When C segregated at the Σ7 (321)[-111] symmetric tilt grain boundary in fcc Ir (areal solute density 1/0.83 nm⁻²) is calculated with DFT (PBEsol) (remark: the same calculation in r2SCAN missed its lab check), the ΔE_seg for the lowest-energy segregation site, bulk Ir interstitial reference (negative = attractive) is -1.38 eV.